First-principles data

[LAK on r2SCAN geometries] amorphous InGaZnO4 (cooled at 270 K/ps), In atom (bonded to 6 O; 2.52 Å from the defect) at interstitial H (charge -1; as a hydroxyl; nearest metals Zn at 2.2 Å, Zn at 2.3 Å, In at 2.5 Å, In at 2.6 Å and In at 2.7 Å) (remark: such values missed their lab check, which had only other elements; a learned potential made the glass; metals trap two of the electrons, and in HSE06 such forms are almost never as stable as charge +1; includes a lasting rearrangement of the glass; the sign means little, as η is near 1): quadrupole coupling C_Q of ¹¹⁵In = -99 MHz
[r²SCAN] amorphous In2O3, In atom (bonded to 5 O; to 4 O without the defect; 3.29 Å from the defect) at interstitial H (charge +1; as a hydroxyl; nearest metals In at 2.6 Å, In at 2.8 Å, In at 2.9 Å, In at 3.2 Å and In at 3.3 Å) (remark: such values missed their lab check, which had only other elements; a learned potential made the glass; the sign means little, as η is near 1): quadrupole coupling C_Q of ¹¹⁵In = 171 MHz, field-gradient asymmetry η = 0.94
[HSE06 on r2SCAN geometries] amorphous In-Ga-Zn-O (In:Ga:Zn = 4:2:3), In atom (bonded to 6 O; 3.14 Å from the defect) at interstitial H (charge -1; as a hydroxyl; nearest metals In at 2.4 Å, In at 2.5 Å, Ga at 2.9 Å, Ga at 2.9 Å and In at 3.1 Å) (remark: such values missed their lab check, which had only other elements; a learned potential made the glass; it may ionize in a larger cell; metals trap two of the electrons, and in HSE06 such forms are almost never as stable as charge +1; includes a lasting rearrangement of the glass): quadrupole coupling C_Q of ¹¹⁵In = -52 MHz
[LAK on r2SCAN geometries] amorphous In-Ga-Zn-O (In:Ga:Zn = 3:1:2), In atom (bonded to 5 O; 2.97 Å from the defect) at interstitial H (charge -1; as H on metal; nearest metals In at 1.7 Å, Ga at 2.9 Å, In at 3.0 Å, In at 3.4 Å and In at 3.4 Å) (remark: such values missed their lab check, which had only other elements; a learned potential made the glass; usually not the lowest form at this charge): quadrupole coupling C_Q of ¹¹⁵In = -209 MHz